DFT results

Compound	Symmetry	Theory	B0 [GPa]
LuNi4Ag	F-43m	r²SCAN	159
Nd₂Sc₁₃Hf₁₅N₃₀	No. 12	r²SCAN	236